[r2SCAN] (100) Co2CaP2 surface (P4/nmm), d_slab = 7.7 Å: surface energy = 1.22 J/m2
[MACE-MPA-0 (machine-learned potential)] (010) In3ZrHf2 surface (Cmmm), d_slab = 6.6 Å: surface energy = 1.32 J/m2
[SevenNet-0 (machine-learned potential)] (11-20) PtIrBaO6 surface (P312), d_slab = 7.9 Å: surface energy = 0.89 J/m2
[PBEsol] (010) Ga2In3P3Sb2 surface (Cm), d_slab = 6.3 Å: surface energy = 0.60 J/m2
[r2SCAN] (10-10) SnCdEu surface (P63mc), d_slab = 8.5 Å (remark: doubtful: it includes the strain energy of another functional's geometry): surface energy = 1.05 J/m2
[r2SCAN] (110) indium bismuthide surface (I4/m), d_slab = 8.5 Å: surface energy = 0.38 J/m2
[PBEsol] Zr2TiCu (P4/mmm), (110) surface, 10.8 Å film: surface energy = 1.83 J/m2
[PBEsol] (001) InPd surface (P213), d_slab = 10.4 Å: surface energy = 1.06 J/m2
[WC] (010) dibarium silicide surface (Pnma), d_slab = 7.9 Å (remark: doubtful: it includes the strain energy of another functional's geometry): surface energy = 0.69 J/m2
[BEEF-vdW] (100) Pb5Se4Te surface (I4/mmm), d_slab = 8.7 Å (remark: doubtful: it includes the strain energy of another functional's geometry): surface energy = 0.29 J/m2
[r²SCAN+SOC] (100) europium dicarbide surface (I4/mmm), d_slab = 3.8 Å (remark: doubtful: it includes the strain energy of another functional's geometry): surface energy = 0.95 J/m2
[vdW-DF3-opt2] (100) Al2Ga3N2P3 surface (I-4m2), d_slab = 5.4 Å (remark: doubtful: it includes the strain energy of another functional's geometry): surface energy = 1.15 J/m2
[HSE06] (110) Pd2ZrHf3 surface (P4mm), d_slab = 4.6 Å (remark: doubtful: it includes the strain energy of another functional's geometry): surface energy = 1.88 J/m2
[MACE-MPA-0 (machine-learned potential)] (010) Sc3Si surface (Pnma), d_slab = 12.6 Å: surface energy = 1.43 J/m2
[LDA] (010) magnesium orthogermanate surface (Pbam), d_slab = 18.0 Å (remark: doubtful: it includes the strain energy of another functional's geometry): surface energy = 1.51 J/m2
[LDA] VNi2Ga (I4/mmm), (100) surface, 7.8 Å film (remark: doubtful: it includes the strain energy of another functional's geometry): surface energy = 2.29 J/m2
[r2SCAN] BaMnP (P4/nmm), (100) surface, 7.5 Å film (remark: doubtful: it includes the strain energy of another functional's geometry): surface energy = 0.84 J/m2
[PET-MAD-S 1.6 (machine-learned potential)] Pd2Au (C2/c), (001) surface, 11.6 Å film: surface energy = 1.23 J/m2
[MS2] (010) Al5As2Sb3 surface (Cm), d_slab = 8.4 Å (remark: doubtful: it includes the strain energy of another functional's geometry): surface energy = 0.71 J/m2
[MACE-MPA-0 (machine-learned potential)] (110) SrNaAs surface (F-43m), d_slab = 10.1 Å: surface energy = 0.51 J/m2
[r²SCAN+D4] (001) BiIn2Te surface (Cmcm), d_slab = 15.3 Å: surface energy = 0.32 J/m2
[r2SCAN] (110) WV3 surface (Fm-3m), d_slab = 4.3 Å: surface energy = 2.93 J/m2
[PBEsol] (001) Zn4Au2Zr3 surface (C2/m), d_slab = 21.0 Å: surface energy = 1.52 J/m2
[mBEEF] (100) WRuO5 surface (Pmma), d_slab = 9.6 Å (remark: doubtful: it includes the strain energy of another functional's geometry): surface energy = 0.86 J/m2